Calculated properties

At the PBEsol level, Rh8Co (I4/mmm) (under an applied pressure of 2 GPa) shows a total magnetic moment per atom of 0.16 μB/atom.
At the LAK level, Tl4MnSnF12 (R-3m) (under an applied pressure of 6 GPa) shows a total magnetic moment per atom of 0.17 μB/atom.
According to LDA, KLiMnCl6 (P312) has a total magnetic moment per atom of 0.33 μB/atom.
At the LDA level, beta-NiMn shows a total magnetic moment per atom of 2.10 μB/atom.